| Compound | Symmetry | Theory | Result |
|---|---|---|---|
| tetragonal SnBe2GeAs4 | I-4 | r²SCAN | effective mass of conduction electrons within the a–b plane 0.28 m0; me*[001] 0.88 m0 |
| C22H24O4S2 | P-1 | r2SCAN+rVV10 shifted to the HSE06 gap | refractive index n (λ → ∞) 1.76; high-frequency dielectric constant 3.11; refractive index at 589 nm 1.81; Δn(λ → ∞) 0.243; birefringence at a wavelength of 589 nm 0.283; νd 20 |